Simulation summary

Compound; Space group; System; Functional; Remark; Result
titanium diboride (TiB2); P6/mmm; V impurity, chemical potentials bounded by the elemental phases or spontaneous vacancy formation, competing compounds not considered; r²SCAN; "not checked against measurements; may not be converged with the cell's size; this route is in doubt"; "equilibrium activation energy for diffusion by the interstitial mechanism, relative to its most stable site (Ti-rich limit) 9.64 eV; equilibrium activation energy for diffusion by the interstitial mechanism, relative to its most stable site (B-rich limit) 13.01 eV"
ZrB2; P6/mmm; dissolved Cd, rich limits set by the pure elements or spontaneous vacancies, ignoring other compounds; RPBE on r2SCAN geometries; "not checked against measurements; may not be converged with the cell's size; this route is in doubt"; "equilibrium activation energy for diffusion by the interstitial mechanism, relative to its most stable site (Zr-rich limit) 10.54 eV; equilibrium activation energy for diffusion by the interstitial mechanism, relative to its most stable site (B-rich limit) 12.94 eV"
tantalum carbide (TaC); Fm-3m; Re impurity, chemical potentials bounded by the elemental phases or spontaneous vacancy formation, competing compounds not considered; RPBE on r2SCAN geometries; not checked against measurements; "equilibrium activation energy for diffusion by the interstitial mechanism, relative to its most stable site (Ta-rich limit) 9.30 eV; equilibrium activation energy for diffusion by the interstitial mechanism, relative to its most stable site (C-rich limit) 9.71 eV"
iridium monosilicide (IrSi); Pnma; Al impurity, chemical potentials bounded by the elemental phases or spontaneous vacancy formation, competing compounds not considered; PBEsol on r2SCAN geometries; not checked against measurements; "equilibrium activation energy for diffusion by the interstitial mechanism, relative to its most stable site (Ir-rich limit) 2.98 eV; equilibrium activation energy for diffusion by the interstitial mechanism, relative to its most stable site (Si-rich limit) 2.77 eV"
niobium nitride (NbN); P-6m2; Ta impurity, chemical potentials bounded by the elemental phases or spontaneous vacancy formation, competing compounds not considered; PBEsol on r2SCAN geometries; "not checked against measurements; the whole cell distorts, so it may depend on the cell's size; this route is in doubt"; "equilibrium activation energy for diffusion by the interstitial mechanism, relative to its most stable site (Nb-rich limit) 14.11 eV; equilibrium activation energy for diffusion by the interstitial mechanism, relative to its most stable site (N-rich limit) 16.77 eV"
Mo3Si; Pm-3n; dissolved Ir, rich limits set by the pure elements or spontaneous vacancies, ignoring other compounds; r²SCAN; not checked against measurements; "equilibrium activation energy for diffusion by the interstitial mechanism, relative to its most stable site (Mo-rich limit) 7.49 eV; equilibrium activation energy for diffusion by the interstitial mechanism, relative to its most stable site (Si-rich limit) 6.86 eV"
pentatitanium trisilicide (Ti5Si3); P63/mcm; Fe impurity, chemical potentials bounded by the elemental phases or spontaneous vacancy formation, competing compounds not considered; PBEsol on r2SCAN geometries; not checked against measurements; "equilibrium activation energy for diffusion by the interstitial mechanism, relative to its most stable site (Ti-rich limit) 1.01 eV; equilibrium activation energy for diffusion by the interstitial mechanism, relative to its most stable site (Si-rich limit) 1.88 eV"
hafnium carbide (HfC); Fm-3m; Rh impurity, chemical potentials bounded by the elemental phases or spontaneous vacancy formation, competing compounds not considered; PBEsol on r2SCAN geometries; not checked against measurements; "equilibrium activation energy for diffusion by the interstitial mechanism, relative to its most stable site (Hf-rich limit) 5.27 eV; equilibrium activation energy for diffusion by the interstitial mechanism, relative to its most stable site (C-rich limit) 6.49 eV"
Nb4N3; I4/mmm; Ge impurity, chemical potentials bounded by the elemental phases or spontaneous vacancy formation, competing compounds not considered; PBEsol on r2SCAN geometries; "not checked against measurements; this route is in doubt"; "equilibrium activation energy for diffusion by the interstitial mechanism, relative to its most stable site (Nb-rich limit) 4.33 eV; equilibrium activation energy for diffusion by the interstitial mechanism, relative to its most stable site (N-rich limit) 6.37 eV"
ZrC; Fm-3m; dissolved Li, rich limits set by the pure elements or spontaneous vacancies, ignoring other compounds; r²SCAN; not checked against measurements; "equilibrium activation energy for diffusion by the interstitial mechanism, relative to its most stable site (Zr-rich limit) 1.45 eV; equilibrium activation energy for diffusion by the interstitial mechanism, relative to its most stable site (C-rich limit) 1.45 eV"
tantalum nitride (TaN); P-6m2; V impurity, chemical potentials bounded by the elemental phases or spontaneous vacancy formation, competing compounds not considered; RPBE on r2SCAN geometries; not checked against measurements; "equilibrium activation energy for diffusion by the interstitial mechanism, relative to its most stable site (Ta-rich limit) 11.62 eV; equilibrium activation energy for diffusion by the interstitial mechanism, relative to its most stable site (N-rich limit) 13.51 eV"
molybdenum monocarbide (MoC); P-6m2; Ir impurity, chemical potentials bounded by the elemental phases or spontaneous vacancy formation, competing compounds not considered; PBEsol on r2SCAN geometries; not checked against measurements; "equilibrium activation energy for diffusion by the interstitial mechanism, relative to its most stable site (Mo-rich limit) 9.36 eV; equilibrium activation energy for diffusion by the interstitial mechanism, relative to its most stable site (C-rich limit) 9.81 eV"